Simulation summary

The band of the rock of CH3 bonded to N (the highest in wavenumber of 4 such; one mode per cell) at the reacting site after the step SiMe3(NMe2) → SiMe3* + NMe2* on bare (100)-oriented Cu (1.0 nm² cell) was studied in r2SCAN+rVV10 (remark: not checked against measurements; the product may have lower forms), where its infrared band strength per cell for out-of-plane polarisation equals 1.9 km/mol. Be on Ga's site next to interstitial H in β-Ga2O3 (space group C2/m) (charge 0, on the Ga site with 4 O at 1.84 to 1.87 Å, atom: Be with 4 O at 1.60 to 1.94 Å, part of the defect) was studied in r2SCAN ΔSCF (remark: such values missed their lab check, which had only other elements; functionals differ on Be's initial-state shifts), where its initial-state component of the Be 1s XPS chemical shift, referenced to beryllium substituting for gallium in the -1 charge state equals 0.53 eV and its final-state screening term in ΔE_B(Be 1s) relative to Be_Ga(q = -1) equals 0.09 eV. an isolated slab with 6 metal-atom layers built from bulk P21/c ZrO2 in the (001) orientation (2×1 cell, bare, doped with 2 Sc for Zr and 1 O vacancy per 54 Å² cell, dopants in the outermost cation layer) was studied in r2SCAN+rVV10 (remark: not checked against measurements; the k-mesh can miss a band edge), where its ionisation potential of the dopant-side surface equals 7.37 eV, its ionisation potential of the surface furthest from the dopants equals 8.10 eV, its electron affinity χ on the dopant side equals 3.15 eV, its electron affinity (E_vac − E_C), far face equals 3.88 eV and its computed electronic band gap (counting any surface states) equals 4.2 eV. An ordered monolayer of the amine C18H39N (R-NH2 → RNH2*, R = octadecyl) on bare WC(0001), ending in W (4.55 molecules per nm², 1 per cell) was studied in rev-vdW-DF2 (remark: this kind of calculation missed its lab check; such tilts were far too large), where its chain tilt θ_t away from the perpendicular to the surface equals 39 °. Within r2SCAN+rVV10, the etch step *In + *OH + HF(g) + NH3(g) → *In-F + H2O(g) + NH3(g) (HF turning OH into H2O, with NH3 as the proton's relay) on hydroxylated bixbyite In2O3(111) with 3.4 bridging OH per nm² (1.78 nm² cell) (remark: the saddle covers only a later part of the step; so low a frequency is only rough) is found to have a lower limit of the transition-state imaginary vibrational frequency of 101 1/cm. the reaction of NH3 with SiF3–OSiH3 (model compound for SiO2) that cleaves the Si–O linkage in aqueous solution (3 further explicit waters, etchant at 1 mol/L, associative path) was studied in ωB97M-V/SMD//B3LYP-D4 (remark: this method missed its lab check; another of the molecules may react from a side branch more easily), where its ΔG‡ at 25 °C (maximum rise in G from the reactants or any prior minimum) equals 35.2 kJ mol⁻¹ and its log10(k_Eyring/s⁻¹) per bond at 25 °C with 1 mol/L etchant equals 6.6. AlClF on the Al-terminated (110) surface of D0₂₃ ZrAl3 was studied in r2SCAN+rVV10//rev-vdW-DF2 (remark: the same calculation in rev-vdW-DF2 missed its lab check), where its E_f (vs. Al(s), HCl(g), HF(g), H2(g)) equals -3.81 eV. InSb (F-43m) with Tl on 3.12% of the In sites (4.5×10²⁰ cm⁻³) (periodic array of neutral dopants, at the undoped r2SCAN+rVV10 lattice, no spin-orbit coupling) was studied in TASK on r2SCAN geometries (remark: the same calculation in HSE06 missed its lab check), where its computed change in the gap between the host-like VBM and CBM on doping equals -0.076 eV. Pd in place of one Mo atom 1.4 Å below the Mo(100) surface was studied in RPBE on rescaled rev-vdW-DF2 geometries (remark: the same calculation in rev-vdW-DF2 missed its lab check on pure metals), where its ΔE_sub (Pd from Pd(s), Mo to Mo(s)) equals 0.65 eV and its ΔE_seg (this site minus the equivalent site at 4.6 Å depth) equals -0.19 eV. one oxygen atom introduced into the amorphous Ta50N32O18 structure (mean over cells, most stable site half filled in equilibrium with ideal triplet O2 gas) was studied in r²SCAN (remark: not checked against measurements; the glass itself settled at a site, which makes this unsure; a most stable site has a host atom moved to another place, and a lower one may have been missed; a learned potential made the glass), where its gas pressure at 25 °C as log₁₀(p/bar) equals -135.9, its gas pressure at 100 °C as log₁₀(p/bar) equals -106.6 and its gas pressure at 400 °C as log₁₀(p/bar) equals -54.8. the reaction Co(tmeda)Cl2* → Co(CH3N(CH3)CH2CHN(CH3)CH3)Cl2* + H* on Co(0001) (tmeda: tetramethylethylenediamine) was studied in RPBE//rev-vdW-DF2 (remark: this method puts whole depositions too far uphill; a bond is so stretched that an adsorbate may be little more than its pieces), where its reaction energy at infinite separation of the adsorbed species equals 1.41 eV. Within r2SCAN+rVV10//rev-vdW-DF2, CH3 adsorbed on Ru(0001) precovered with 9.8 CO per nm² (1.02 nm² cell) (remark: the same calculation in rev-vdW-DF2 missed its lab check on clean surfaces) is found to have an adsorption energy (negative values indicate binding) of -2.07 eV and an adsorption energy difference from the bare surface (positive if weaker) of 0.39 eV. A carbon-on-aluminum substitution in alpha-Al2O3 (space group R-3c, #167) (net spin 0 μB at charge -1 and 1 μB at charge -2, in a metastable form at charge -1) was studied in DD-r2SCAN (remark: it has rearranged away from the named sites; one charge is never the lowest (negative U)), where its generalised configuration coordinate offset ΔQ between the -1 and -2 charge states equals 6.32 amu^½ Å and its maximum ionic displacement between the -1 and -2 charge states equals 0.98 Å. the protolytic elimination of HCl from InCl3 + H2O2 to form In(OOH)Cl2 in the gas phase was studied in collision-limit rate theory on ωB97M-V//ωB97X-D3(BJ) (remark: this method missed its lab check on rates; no saddle was found, and the real rate may be far lower), where its common logarithm of an upper bound on the high-pressure-limit reaction probability per collision at 100 °C equals -11.3, its common logarithm of an upper bound on the high-pressure-limit reaction probability per collision at 200 °C equals -8.9, its common logarithm of an upper bound on the high-pressure-limit reaction probability per collision at 300 °C equals -7.4 and its common logarithm of an upper bound on the high-pressure-limit reaction probability per collision at 400 °C equals -6.3. CH2CHCHCH adsorbed on the (10-11) facet of Ni2Al3 with Al as the terminating layer was studied in rev-vdW-DF2 (remark: this method missed its lab check), where its formation energy ΔE_f with respect to gaseous CH4 and H2 equals 3.08 eV. Within HSE, Ge on Te's site in trigonal Te (space group P3121) (remark: an unsure finite-size correction; spin-orbit coupling matters here, and is left out; may be too deep; this method missed its lab check) is found to have a (−2/−1) defect level below the bottom of the conduction band of 0.58 eV. Within r²SCAN, an In atom (bonded to 5 O; 3.71 Å from the defect) at an O vacancy (charge +2; the missing O was bonded to 3 Ga; nearest metals Ga at 2.0 Å, Ga at 2.2 Å, Ga at 2.3 Å, Ga at 3.2 Å and In at 3.5 Å) in amorphous In-Ga-O with In:Ga = 1:1 (remark: such values missed their lab check, which had only other elements; a learned potential made the glass) is found to have a ¹¹⁵In C_Q of 192 MHz and an asymmetry parameter of the nuclear quadrupole interaction of 0.61. Within r²SCAN, wurtzite ZnO co-doped with Li (4.17% of cation sites) and B (4.17% of cation sites) (stress-free, one quasi-random Zn44Li2B2O48 cell, lowest unconstrained path found for polarization reversal in 48 formula units) (remark: not checked against measurements) is found to have a ferroelectric switching barrier of 57.0 meV per formula unit. An ordered alloy formed by replacing 1 out of every 4 Al atoms with B in AlN (space group P6_3mc, #186) (wurtzite structure, neutral Al3BN4 cell of symmetry Cm, B fills whole (0001) planes, in tension along [0001], other stresses relaxed) was studied in GGA-PBEsol (remark: the cell distorts with no load, and only one orientation of that was followed; B has broken a bond, so the cell is no longer wurtzite), where its true tensile stress at 15% strain equals 50.5 GPa, its true tensile stress at 17.5% strain equals 52.4 GPa, its true tensile stress at 20% strain equals 51.4 GPa and its true tensile stress at 22.5% strain equals 46.7 GPa. Within r2SCAN+rVV10, a supported Ag cluster (2 atoms) on clean TiO2(110) in the rutile structure (lowest form found, unreacted with the surface) (remark: this method missed its lab check; depends on the slab's thickness) is found to have an energy per atom to break the cluster up completely into isolated adatoms on the surface of 0.75 eV, a dissociation energy for loss of one atom as an isolated adatom of 1.50 eV, a formation energy per atom relative to the bulk metal of 1.34 eV and a cluster binding energy per atom with respect to atoms in vacuum (> 0 if bound) of 1.83 eV. Ru randomly substituted for W in W (space group Im-3m, #229) (3.0 per 100 lattice sites) was studied in r2SCAN on PBEsol geometries, where its estimated relative weight of W states in the Fermi-level PDOS equals 91 % and its estimated relative weight of Ru states in the Fermi-level PDOS equals 10 %. A lanthanum vacancy next to a hafnium-on-lanthanum substitution in A-La2O3 (in its lowest form at each charge) was studied in r²SCAN (remark: not checked against measurements), where its defect relaxation volume in charge state -2 at E_F = E_VBM equals 3.9 Å3, its defect relaxation volume in charge state -2 at E_F = E_CBM equals 3.3 Å3, its strain derivative of the defect formation energy, dE_f/dε, for biaxial tension in the (001) plane, q = -2, E_F at the VBM equals -31 meV/%, its strain derivative of the defect formation energy for uniaxial stress along [100] (tensile strain positive), charge state -2, E_F at the VBM, minimum over defect orientations equals -18 meV/% and its formation energy change per unit tensile strain under [100] uniaxial stress, highest value over orientations, q = -2, E_F at the valence band maximum equals 15 meV/%. Within transition-state theory on PBEsol with r2SCAN+rVV10's prefactor, a Ge adatom on Ag(111) (remark: the same calculation in r2SCAN+rVV10 missed its lab check on barriers; only a scale, as the barrier is under 3 kT) is found to have a hop frequency per pathway in the easiest direction at 100 °C of 1.2e+11 s⁻¹, a hop frequency per pathway in the easiest direction at 250 °C of 2.6e+11 s⁻¹ and a hop frequency per pathway in the easiest direction at 400 °C of 4e+11 s⁻¹. a free-standing ZrO2 slab (parent phase: polar orthorhombic Pca21, orientation: (101), cation layers: 8) (polar axis c, with 3 × (O replaced by NH) on each face per 37 Å² cell) was studied in r2SCAN on r2SCAN+rVV10 geometries (remark: not checked against measurements), where its bulk energy of the parent phase with respect to monoclinic P21/c bulk equals 50.0 meV per cation.